Computed values

r²SCAN run on HfZrCoNi (space group No. 216) finished: states at the Fermi level per eV per atom of its element (Hf 5d) = 0.76, states at the Fermi level per eV per atom of its element (Zr 4d) = 0.83, states at the Fermi level per eV per atom of its element (Co 3d) = 0.35, states at the Fermi level per eV per atom of its element (Ni 3d) = 0.64
r²SCAN run on Ca₃YAl₈ (space group No. 160) finished: states at the Fermi level per eV per atom of its element (Ca 3d) = 0.37, states at the Fermi level per eV per atom of its element (Y 4d) = 0.76, states at the Fermi level per eV per atom of its element (Al 3p) = 0.29
r²SCAN run on ErNiSn (space group No. 62) finished: states at the Fermi level per eV per atom of its element (Er 5d) = 0.53, states at the Fermi level per eV per atom of its element (Ni 3d) = 0.48, states at the Fermi level per eV per atom of its element (Sn 5s) = 0.020, states at the Fermi level per eV per atom of its element (Sn 5p) = 0.36
r²SCAN run on BaAgIn₂Sn (space group No. 107) finished: states at the Fermi level per eV per atom of its element (Ba 5d) = 0.25, states at the Fermi level per eV per atom of its element (Ag 4d) = 0.032, states at the Fermi level per eV per atom of its element (In 5s) = 0.059, states at the Fermi level per eV per atom of its element (In 5p) = 0.23, states at the Fermi level per eV per atom of its element (Sn 5s) = 0.008, states at the Fermi level per eV per atom of its element (Sn 5p) = 0.20
r²SCAN run on TaFe₅ (space group No. 65) finished: states at the Fermi level per eV per atom of its element (Ta 5d) = 0.47, states at the Fermi level per eV per atom of its element (Fe 3d) = 0.39
r²SCAN run on Ba₂Pt₄Zn₃Sn (space group No. 115) finished: states at the Fermi level per eV per atom of its element (Ba 5d) = 0.43, states at the Fermi level per eV per atom of its element (Pt 5d) = 0.28, states at the Fermi level per eV per atom of its element (Zn 3d) = 0.007, states at the Fermi level per eV per atom of its element (Sn 5s) = 0.051, states at the Fermi level per eV per atom of its element (Sn 5p) = 0.77
r²SCAN run on Ba₃LaBi₂O₉ (space group No. 164) finished: states at the Fermi level per eV per atom of its element (Ba 5d) = 0.001, states at the Fermi level per eV per atom of its element (La 5d) = 0.081, states at the Fermi level per eV per atom of its element (La 4f) = 0.026, states at the Fermi level per eV per atom of its element (Bi 6s) = 0.26, states at the Fermi level per eV per atom of its element (Bi 6p) = 0.052, states at the Fermi level per eV per atom of its element (O 2p) = 0.12
r²SCAN run on Nb₆VGa (space group No. 200) finished: states at the Fermi level per eV per atom of its element (Nb 4d) = 0.81, states at the Fermi level per eV per atom of its element (V 3d) = 0.95, states at the Fermi level per eV per atom of its element (Ga 4s) = 0.033, states at the Fermi level per eV per atom of its element (Ga 4p) = 0.14
r2SCAN+rVV10 run on Ba₃Pd₄Bi₂ (space group No. 12) finished: states at the Fermi level per eV per atom of its element (Ba 5d) = 0.16, states at the Fermi level per eV per atom of its element (Pd 4d) = 0.14, states at the Fermi level per eV per atom of its element (Bi 6s) = 0.014, states at the Fermi level per eV per atom of its element (Bi 6p) = 0.28
r²SCAN run on Y2Ni3P (space group Fmmm) finished: states at the Fermi level per eV per atom of its element (Y 4d) = 0.42, states at the Fermi level per eV per atom of its element (Ni 3d) = 0.40, states at the Fermi level per eV per atom of its element (P 3p) = 0.26
r²SCAN run on Ca2MnGaSe5 (space group Cmc21) finished: states at the Fermi level per eV per atom of its element (Ca 3d) = 0.029, states at the Fermi level per eV per atom of its element (Mn 3d) = 0.35, states at the Fermi level per eV per atom of its element (Ga 4s) = 0.002, states at the Fermi level per eV per atom of its element (Ga 4p) = 0.014, states at the Fermi level per eV per atom of its element (Se 4p) = 0.25
r²SCAN run on TiFeNiZn (space group No. 216) finished: states at the Fermi level per eV per atom of its element (Ti 3d) = 0.48, states at the Fermi level per eV per atom of its element (Fe 3d) = 1.12, states at the Fermi level per eV per atom of its element (Ni 3d) = 0.38, states at the Fermi level per eV per atom of its element (Zn 3d) = 0.019
r²SCAN run on Cu₂NiSe₃ (space group No. 9) finished: states at the Fermi level per eV per atom of its element (Cu 3d) = 0.41, states at the Fermi level per eV per atom of its element (Ni 3d) = 0.82, states at the Fermi level per eV per atom of its element (Se 4p) = 0.66
r²SCAN run on Y₄PdCu₃ (space group No. 25) finished: states at the Fermi level per eV per atom of its element (Y 4d) = 0.98, states at the Fermi level per eV per atom of its element (Pd 4d) = 0.088, states at the Fermi level per eV per atom of its element (Cu 3d) = 0.066
r2SCAN+U run on Ce₆NbO₁₂ (space group No. 148) finished: states at the Fermi level per eV per atom of its element (Ce 5d) = 0.014, states at the Fermi level per eV per atom of its element (Ce 4f) = 2.91, states at the Fermi level per eV per atom of its element (Nb 4d) = 0.041, states at the Fermi level per eV per atom of its element (O 2p) = 0.018
r2SCAN+rVV10 run on BaZn₂SnBi (space group No. 129) finished: states at the Fermi level per eV per atom of its element (Ba 5d) = 0.15, states at the Fermi level per eV per atom of its element (Zn 3d) = 0.006, states at the Fermi level per eV per atom of its element (Sn 5s) = 0.008, states at the Fermi level per eV per atom of its element (Sn 5p) = 0.36, states at the Fermi level per eV per atom of its element (Bi 6s) = 0.029, states at the Fermi level per eV per atom of its element (Bi 6p) = 0.41
r²SCAN run on Nb2RuAu (space group I4/mmm) finished: states at the Fermi level per eV per atom of its element (Nb 4d) = 0.96, states at the Fermi level per eV per atom of its element (Ru 4d) = 0.65, states at the Fermi level per eV per atom of its element (Au 5d) = 0.090
r2SCAN+U run on KPu₂SnCl₈ (space group No. 10) finished: states at the Fermi level per eV per atom of its element (Pu 6d) = 0.014, states at the Fermi level per eV per atom of its element (Pu 5f) = 2.42, states at the Fermi level per eV per atom of its element (Sn 5s) = 0.002, states at the Fermi level per eV per atom of its element (Sn 5p) = 0.062, states at the Fermi level per eV per atom of its element (Cl 3p) = 0.021
r²SCAN run on Nb3RhN (space group Cmcm) finished: states at the Fermi level per eV per atom of its element (Nb 4d) = 0.92, states at the Fermi level per eV per atom of its element (Rh 4d) = 0.69, states at the Fermi level per eV per atom of its element (N 2p) = 0.074
r²SCAN run on VCo₂Ni₅ (space group No. 42) finished: states at the Fermi level per eV per atom of its element (V 3d) = 1.02, states at the Fermi level per eV per atom of its element (Co 3d) = 1.03, states at the Fermi level per eV per atom of its element (Ni 3d) = 0.86
r2SCAN+rVV10 run on CsInO (space group No. 64) finished: states at the Fermi level per eV per atom of its element (In 5s) = 0.013, states at the Fermi level per eV per atom of its element (In 5p) = 0.030, states at the Fermi level per eV per atom of its element (O 2p) = 0.012
r²SCAN run on HfZrTiNi₃PdAs₄ (space group No. 6) finished: states at the Fermi level per eV per atom of its element (Hf 5d) = 0.14, states at the Fermi level per eV per atom of its element (Zr 4d) = 0.18, states at the Fermi level per eV per atom of its element (Ti 3d) = 0.28, states at the Fermi level per eV per atom of its element (Ni 3d) = 0.13, states at the Fermi level per eV per atom of its element (Pd 4d) = 0.061, states at the Fermi level per eV per atom of its element (As 4s) = 0.003
r²SCAN run on Ba₃Au₂Sn₃ (space group No. 63) finished: states at the Fermi level per eV per atom of its element (Ba 5d) = 0.63, states at the Fermi level per eV per atom of its element (Au 5d) = 0.13, states at the Fermi level per eV per atom of its element (Sn 5s) = 0.018, states at the Fermi level per eV per atom of its element (Sn 5p) = 1.06
r²SCAN run on Hf₄Mo₂C₃As₃ (space group No. 15) finished: states at the Fermi level per eV per atom of its element (Hf 5d) = 0.32, states at the Fermi level per eV per atom of its element (Mo 4d) = 0.69, states at the Fermi level per eV per atom of its element (C 2p) = 0.070, states at the Fermi level per eV per atom of its element (As 4s) = 0.009, states at the Fermi level per eV per atom of its element (As 4p) = 0.090
r²SCAN run on Hf3Zr3GaBi2 (space group P-62m) finished: states at the Fermi level per eV per atom of its element (Hf 5d) = 0.43, states at the Fermi level per eV per atom of its element (Zr 4d) = 0.37, states at the Fermi level per eV per atom of its element (Ga 4s) = 0.003, states at the Fermi level per eV per atom of its element (Ga 4p) = 0.050, states at the Fermi level per eV per atom of its element (Bi 6s) = 0.002, states at the Fermi level per eV per atom of its element (Bi 6p) = 0.060
r²SCAN run on Ca2C2H (space group C2/c) finished: states at the Fermi level per eV per atom of its element (Ca 3d) = 0.51, states at the Fermi level per eV per atom of its element (C 2p) = 0.27, states at the Fermi level per eV per atom of its element (H 1s) = 0.005
r²SCAN run on Y₂IrSi (space group No. 38) finished: states at the Fermi level per eV per atom of its element (Y 4d) = 0.56, states at the Fermi level per eV per atom of its element (Ir 5d) = 0.37, states at the Fermi level per eV per atom of its element (Si 3p) = 0.45
r²SCAN run on NbPdGa (space group No. 107) finished: states at the Fermi level per eV per atom of its element (Nb 4d) = 0.59, states at the Fermi level per eV per atom of its element (Pd 4d) = 0.31, states at the Fermi level per eV per atom of its element (Ga 4s) = 0.043, states at the Fermi level per eV per atom of its element (Ga 4p) = 0.14
r²SCAN run on Zr2TiAuN (space group P4/mmm) finished: states at the Fermi level per eV per atom of its element (Zr 4d) = 0.59, states at the Fermi level per eV per atom of its element (Ti 3d) = 0.66, states at the Fermi level per eV per atom of its element (Au 5d) = 0.17, states at the Fermi level per eV per atom of its element (N 2p) = 0.036
r²SCAN run on Ba3ScTa2O9 (space group P-3m1) finished: states at the Fermi level per eV per atom of its element (Ba 5d) = 0.069, states at the Fermi level per eV per atom of its element (Sc 3d) = 0.52, states at the Fermi level per eV per atom of its element (Ta 5d) = 1.05, states at the Fermi level per eV per atom of its element (O 2p) = 0.031
r2SCAN+rVV10 run on TiMo₂Te₆ (space group No. 12) finished: states at the Fermi level per eV per atom of its element (Ti 3d) = 0.60, states at the Fermi level per eV per atom of its element (Mo 4d) = 0.44, states at the Fermi level per eV per atom of its element (Te 5s) = 0.005, states at the Fermi level per eV per atom of its element (Te 5p) = 0.26
r²SCAN run on YSc₃Zn₄ (space group No. 123) finished: states at the Fermi level per eV per atom of its element (Y 4d) = 1.13, states at the Fermi level per eV per atom of its element (Sc 3d) = 1.35, states at the Fermi level per eV per atom of its element (Zn 3d) = 0.022